Calculated properties

PhSH adsorbed on Si(100)-(2×1), with one Cl on each dimer atom, coverage 0.85 per nm², intact by r2SCAN+rVV10 (remark: not checked against measurements) → adsorption energy (negative if bound) -0.38 eV
β-Si3N4(0001) surface bearing 6.0 OH and 6.0 NH per nm², with adsorbed MoCl5, not dissociated, surface concentration 0.67E14 cm-2 by rev-vdW-DF2//r2SCAN+rVV10 (remark: not checked against measurements; the surface is metastable, as it has a lower form; a bond of the surface opens) → adsorption energy (negative if bound) -1.21 eV
RuO4 adsorbed on amorphous SiO2 with 4.1 F per nm², not dissociated, surface concentration 0.69E14 cm-2 by rev-vdW-DF2//r2SCAN+rVV10 (remark: not checked against measurements; one small patch, and a learned potential made the glass; the surface is metastable, as it has a lower form) → adsorption energy (negative if bound) -0.40 eV
Mo(PhEt)2 adsorbed on Mo(110) precovered with 0.6 PhEt per nm², 1.75 nm² cell, PhEt: ethylbenzene by rev-vdW-DF2 (remark: this method missed its lab check on clean surfaces) → adsorption energy (negative if bound) -1.90 eV, change in adsorption energy from the clean surface (positive if weaker) 0.30 eV
RuCpEt(CO)2 adsorbed on hydroxylated monoclinic ZrO2(-111), with 4.5 bridging OH per nm², not dissociated, surface concentration 0.75E14 cm-2 by HSE06-D3//r2SCAN+rVV10 (remark: not checked against measurements) → adsorption energy (negative if bound) -1.09 eV
CH3F adsorbate on a hydroxylated monoclinic HfO2(-111) surface with terminal and bridging OH coverages of 2.3 and 2.3 per nm², respectively, not dissociated, surface concentration 0.76E14 cm-2 by rev-vdW-DF2//r2SCAN+rVV10 (remark: not checked against measurements) → adsorption energy (negative if bound) -0.64 eV
CH3NCCH2 adsorbed on the Al-terminated RuAl(100) surface by r2SCAN+rVV10//rev-vdW-DF2 (remark: the same calculation in rev-vdW-DF2 missed its lab check) → adsorption energy (negative if bound) -2.48 eV, formation energy (against CH4(g), NH3(g) and H2(g)) 3.21 eV
N(CH3)3 adsorbed on the Al-terminated Al3Ta(110) surface by optB88-vdW//rev-vdW-DF2 (remark: the same calculation in rev-vdW-DF2 missed its lab check) → adsorption energy (negative if bound) -1.14 eV, formation energy (against CH4(g), NH3(g) and H2(g)) 1.48 eV
ClF3 on the 0.25 ML fcc-O (2×2) precovered Ir(111) surface, not dissociated, surface concentration 0.98E14 cm-2 by rev-vdW-DF2 (remark: not checked against measurements; partly dissociated, with a bond stretched by over 18%; at best metastable, as a reacted form is lower in r2SCAN+rVV10) → adsorption energy (negative if bound) -0.83 eV
PhSH adsorbed on bare α-MoO3(010), not dissociated, surface concentration 0.77E14 cm-2 by RPBE-D3//r2SCAN+rVV10 (remark: not checked against measurements; the gap nearly closes, so it's sensitive to the cell and method) → adsorption energy (negative if bound) -0.48 eV
CH4 adsorbed on fluorinated bixbyite In2O3(111), with 3.4 bridging F per nm², coverage 0.56 per nm², intact by HSE06-D3//r2SCAN+rVV10 (remark: not checked against measurements) → adsorption energy (negative if bound) -0.30 eV
SiF4 on pristine freestanding graphene, not dissociated, surface concentration 0.77E14 cm-2 by RPBE-D3//r2SCAN+rVV10 (remark: not checked against measurements) → adsorption energy (negative if bound) -0.20 eV
AlCl3 adsorbed on fluorinated β-Ga2O3(010), with 2.9 terminal F and 8.7 bridging F per nm², coverage 0.73 per nm², intact by r2SCAN+rVV10 (remark: not checked against measurements; counts from the monomer, though the vapour can be largely dimers; the surface is metastable, as it has a lower form) → adsorption energy (negative if bound) -2.55 eV
O2 adsorbed on amorphous Al2O3 with 7.2 F per nm², not dissociated, surface concentration 0.90E14 cm-2 by rev-vdW-DF2//r2SCAN+rVV10 (remark: not checked against measurements; one small patch, and a learned potential made the glass; the surface is metastable, as it has a lower form) → adsorption energy (negative if bound) -0.19 eV
SiH4 on wurtzite-type ZnO(10-10) bearing 3.0 singly coordinated OH, 3.0 bridging OH and 3.0 molecular H2O per nm², not dissociated, surface concentration 0.75E14 cm-2 by RPA@PBEsol//r2SCAN+rVV10 (remark: not checked against measurements) → adsorption energy (negative if bound) -0.17 eV
AlMe2(OiPr) adsorbed on bare rutile TiO2(110), not dissociated, surface concentration 0.87E14 cm-2 by ωB97M-V//r2SCAN+rVV10 (remark: not checked against measurements; depends on the slab's thickness; counts from the monomer, though the vapour can be largely dimers; at best metastable, as a reacted form is lower in r2SCAN+rVV10) → adsorption energy (negative if bound) -2.85 eV